Calculated properties

- rhombohedral LiScS₂ [R3̄m], temperature: 300, grain: 20: Boltzmann equation in PET-MAD, on a structure that the potential relaxed and DFT didn't Tr(κL)/3 at 300 K (BTE, ML interatomic potential) 5.54 W/mK, lattice thermal conductivity (LTC) along the highest-LTC direction, MLFF-based BTE, 300 K 7.18 W/mK, smallest principal value of the MLIP-based BTE lattice thermal conductivity tensor at 300 K 2.25 W/mK, ratio of maximum to minimum directional lattice thermal conductivity at 300 K from the Boltzmann transport equation with a machine learning interatomic potential 3.20, mean phonon thermal conductivity κph at 300 K for isotopically pure material (Boltzmann transport, machine-learned force field) 5.57 W/mK, mean frequency-normalised phonon linewidth at 300 K from MLIP-based Boltzmann transport 3.80 %
- rhombohedral Be₄AlAsPo₄ [R3m], temperature: 300: Boltzmann equation in PET-MAD, on a structure that the potential relaxed and DFT didn't Tr(κL)/3 at 300 K (BTE, ML interatomic potential) 34.22 W/mK, lattice thermal conductivity (LTC) along the highest-LTC direction, MLFF-based BTE, 300 K 41.26 W/mK, smallest principal value of the MLIP-based BTE lattice thermal conductivity tensor at 300 K 20.13 W/mK, ratio of maximum to minimum directional lattice thermal conductivity at 300 K from the Boltzmann transport equation with a machine learning interatomic potential 2.05, mean phonon thermal conductivity κph at 300 K for isotopically pure material (Boltzmann transport, machine-learned force field) 34.22 W/mK, mean frequency-normalised phonon linewidth at 300 K from MLIP-based Boltzmann transport 0.50 %
- K4Ga4Ge19 [P-43n], temperature: 300: Boltzmann equation in PET-MAD, on a structure that the potential relaxed and DFT didn't Tr(κL)/3 at 300 K (BTE, ML interatomic potential) 3.00 W/mK, lattice thermal conductivity (LTC) along the highest-LTC direction, MLFF-based BTE, 300 K 3.00 W/mK, smallest principal value of the MLIP-based BTE lattice thermal conductivity tensor at 300 K 3.00 W/mK, ratio of maximum to minimum directional lattice thermal conductivity at 300 K from the Boltzmann transport equation with a machine learning interatomic potential 1.00, mean phonon thermal conductivity κph at 300 K for isotopically pure material (Boltzmann transport, machine-learned force field) 3.05 W/mK, mean frequency-normalised phonon linewidth at 300 K from MLIP-based Boltzmann transport 1.58 %
- hexagonal AuAlO₂ [P6₃/mmc], temperature: 300: Boltzmann equation in PET-MAD, on a structure that the potential relaxed and DFT didn't Tr(κL)/3 at 300 K (BTE, ML interatomic potential) 43.98 W/mK, lattice thermal conductivity (LTC) along the highest-LTC direction, MLFF-based BTE, 300 K 45.05 W/mK, smallest principal value of the MLIP-based BTE lattice thermal conductivity tensor at 300 K 41.82 W/mK, ratio of maximum to minimum directional lattice thermal conductivity at 300 K from the Boltzmann transport equation with a machine learning interatomic potential 1.08, mean phonon thermal conductivity κph at 300 K for isotopically pure material (Boltzmann transport, machine-learned force field) 44.01 W/mK, mean frequency-normalised phonon linewidth at 300 K from MLIP-based Boltzmann transport 0.75 %